Calculated properties

According to HSE06 (partly with r²SCAN force constants) + T-matrix and Boltzmann transport, C-site Au (AuC) in 4H-SiC (P6₃mc, hexagonal) (4H polytype, hexagonal (h) C site, charge +3, no free-carrier scattering, 1e20 defects/cm³, averaged over directions) (remark: the same calculation in r2SCAN missed its lab check on dopants that give free carriers; the defect's scattering is probably a little low; from a small supercell, whose images affect the defect strongly) has a phonon heat conductivity at a temperature of 200 K of 161 W m-1 K-1, a phonon heat conductivity at a temperature of 400 K of 113 W m-1 K-1 and a phonon heat conductivity at a temperature of 600 K of 86.5 W m-1 K-1.